Compound; Symmetry; System; Functional; Remark; Result; observed
trigonal Co3AuSn2; P-3m1, trigonal; (10-10) facet, film 3.7 angstroms in thickness; r²SCAN+rVV10; -; theoretical energy gap 0.0 eV; -
orthorhombic Sr3Al2Si2; Immm, orthorhombic; -; DFT-PBEsol; -; heat of formation -0.4 eV atom⁻¹; -
cubic dimagnesium germanide; -; -; DFT (r2SCAN); -; theoretical minimum direct energy gap 1.687 eV; smallest direct gap = 1.64 eV
rhombohedral BaPdAg2Ga4; R-3m, rhombohedral; -; hybrid DFT (HSE06); -; theoretical energy gap 0.0 eV; -
tetragonal Y2RuNi3Si4; P-4m2, tetragonal; -; r²SCAN+rVV10; -; density of electronic states g(E) within roughly 0.4 eV on either side of the Fermi level 0.364 states/eV per atom; -
rhombohedral YScCSe; R3m, rhombohedral; (11-20) facet, film 8.9 angstroms in thickness; DFT (LDA); doubtful: it includes the strain energy of another functional's geometry; surface energy σ 1.5 J m⁻²; -
triclinic Ba2Mg3Si4; P-1, triclinic; Ba-site Sr (14-fold site), site fraction 1/8; hybrid DFT (HSE06); -; density of electronic states g(E) within roughly 0.4 eV on either side of the Fermi level 0.211 states/eV per atom; -
tetragonal Hf4PdCu; P4/mmm, tetragonal; (110) facet, film 4.5 angstroms in thickness; hybrid DFT (HSE06); doubtful: it includes the strain energy of another functional's geometry; surface energy σ 1.9 J m⁻²; -
hexagonal Hf3Cu4Si2; P-62m, hexagonal; Cu-site Ni (12-fold site), site fraction 1/12; DFT-PBEsol; -; substitution energy -0.5 eV; -
A15 Nb3Pt; -; Nb-site Li, site fraction 1/24; r²SCAN+SOC; -; substitution energy 0.8 eV; -
monoclinic Ti2Sn3SSe9; Cm, monoclinic; -; rVV10; -; heat of formation -0.6 eV atom⁻¹; -
orthorhombic Hf3GaC; Cmcm, orthorhombic; -; hybrid DFT (HSE06); doubtful: it includes the strain energy of another functional's geometry; heat of formation -0.8 eV atom⁻¹; -
monoclinic Ca3PtPd2Ni6; C2/m, monoclinic; -; DFT (r2SCAN); -; "cell length a 8.711 Å; unit cell dimension b 5.030 Å; lattice parameter c 8.980 Å"; -
Cr2AlC; R3m; (11-20) surface, 5.6 Å film; HISS; -; "density of electronic states g(E) within roughly 0.2 eV on either side of the Fermi level 0.131 states/eV per atom; spin polarisation near the Fermi level -39.08 %; maximum spin magnetic moment on a single atom 2.843 μ_B"; -
Fe3Co2Ni; P4mm; (110) surface, 3.5 Å film; hybrid DFT (HSE06); -; theoretical energy gap 0.0 eV; -
In2Ga4Te5Se; -; neutral Te-site vacancy (site 5 of 5) in a sheet, calculated in a cell of 36 atoms; DFT-PBEsol; doubtful; IP 5.2 eV; -
orthorhombic Y2SeSTe; Imm2, orthorhombic; -; PET-OMAD-S (machine-learned potential); -; bulk modulus B 44 GPa; -
monoclinic NbW3Se6Te2; Pm, monoclinic; W-site Ta (site 1 of 3), site fraction 1/6; hybrid DFT (HSE06); doubtful: it includes the strain energy of another functional's geometry; substitution energy -0.9 eV; -
monoclinic MnFeSi2; P21, monoclinic; neutral H interstitial, calculated in a cell of 32 atoms; DFT-PBEsol; -; "density of electronic states g(E) within roughly 0.4 eV on either side of the Fermi level 0.810 states/eV per atom; spin polarisation near the Fermi level -14.14 %; total spin magnetic moment of the cell 6.165 μ_B; maximum spin magnetic moment on a single atom 0.634 μ_B"; -
monoclinic Ga5Al3P8; Pm, monoclinic; -; r²SCAN+rVV10; -; "theoretical largest energy gap near the Fermi level 1.787 eV; theoretical energy gap between occupied and unoccupied states 1.787 eV"; -
Ba6Ga5N; R-3c; Cd substituting for Ga (4-fold site), 1 in 10; r²SCAN+SOC; doubtful: it includes the strain energy of another functional's geometry; substitution energy 0.6 eV; -
tetragonal YBiO2I2; P4mm, tetragonal; ultrathin sheet, 1-layer slab; BEEF-vdW; -; energy of cleavage 0.2 J m⁻²; -
Cu3BiS4; Pmn21; (110) surface, 9.9 Å film; DFT (r2SCAN); -; density of electronic states g(E) within roughly 0.2 eV on either side of the Fermi level 0.679 states/eV per atom; -
monoclinic MnCo2Ni12; C2/m, monoclinic; -; MEAM (force field); -; average volume per atom 11 Å³ per atom; -